First-principles data

CdI2-type RhTe2
functional: LDA
DOS within ~0.4 eV of EF: 0.523 states/eV per atom